First-principles data

Q: What does r2SCAN+rVV10 give for NaTlO in #8?
A: The net spin moment is 0.00 μB per atom.

Task: estimate the r2SCAN meta-GGA result for BaAcAgO3 in #59.
Answer: V/N 19.4 Å3/atom

Task: estimate the HSE06 hybrid DFT result for KGeBrF2 in #4.
Answer: computed band-gap energy 4.69 eV

Task: estimate the r2SCAN+rVV10 result for Hg3I in #43.
Answer: planar-surface αs 57 %, −ε′/ε″ (633 nm) 0.00, spectral reflectance at 633 nm 39 %, visible light transmittance of a film 10 nm thick 45 %, polarization contrast in reflectance at 633 nm 21 points and ωp,mid/ωp,max (principal values) 0.42

Task: estimate the r2SCAN+rVV10 result for PtSnS in #29.
Answer: V/N 19.3 Å3/atom

Q: What does r2SCAN meta-GGA give for TbMo6As2S6 in #148?
A: The formation energy from the elements is -0.78 eV per atom.

Q: What does r2SCAN+rVV10 give for ZnAl2GeN4 in Cmc21?
A: The calculated density is 4.77 g cm⁻³, the decomposition energy (negative if stable) is 18 meV/atom and the atomization energy per atom is 5.07 eV per atom.

Q: What does r2SCAN meta-GGA give for YTh2C in #164 (without spin polarization)?
A: The formation energy from the elements is -0.16 eV per atom.

Task: estimate the PBEsol, quasi-harmonic to first order result for Mg4Rh7P6 in #229.
Answer: mean linear CTE (300–1000 K, PBEsol) 10.9 ppm/°C, PBEsol coefficient of linear thermal expansion (CLTE) at 300 K, averaged over the three axes 10.0 ppm/°C, thermodynamic Gruneisen parameter γth from PBEsol at T = 300 K 1.89 and thermal pressure coefficient αK_T at 300 K (PBEsol) 5.01 MPa/K

Q: What does a calculation of effective masses (r2SCAN on HSE06's structure, without spin-orbit coupling) give for LaIn3O6 in #148?
A: The ⟨mh*⟩ is 4.99 m_0, the electron density-of-states effective mass is 0.37 m_0, the lightest principal electron mass is 0.36 m_0, the maximum directional electron effective mass is 0.41 m_0, the energy separation to the next conduction band at the CBM is 2.65 eV and the DOS effective mass md* for holes is 22.22 m_0.

Q: What does r2SCAN+rVV10 give for LiIO2F2 in #74?
A: The computed band-gap energy is 4.11 eV.

Q: What does DFT (PBEsol) give for LaIrIn5 in #123?
A: The phonon-limited electrical resistivity at 300 K in the lowest-resistivity direction is 12.45 uOhm cm, the ratio of the resistivity along the least conductive direction to that along the most conductive is 1.47, the phonon contribution to the electrical resistivity at 77 K (Ziman formula) is 2.78 uOhm cm, the temperature coefficient of resistivity (TCR) due to electron-phonon scattering at 300 K is 0.35 % per K, the Drude relaxation time at 300 K is 15.8 fs and the Drude plasma frequency ωp from PBEsol is 4.71 eV.

Q: What does r2SCAN meta-GGA give for Zn6Ge3Se5S7 in #1?
A: The formation energy from the elements is -0.68 eV per atom.

In experiments on TaOCl2 (phase not stated), the formation enthalpy is -188 kcal/mol.
Task: estimate the HSE06+D3 result for TaOCl2 in #12.
Answer: formation energy from the elements -1.98 eV per atom

Q: What does r2SCAN, of the electrons alone, at long wavelengths give for LiSi5BO12 in #4?
A: The birefringence δ is 0.017 and the RI is 1.459.

Q: What does r2SCAN meta-GGA give for scheelite-type CsTcO4 in #88?
A: The static dielectric constant κ is 5.5.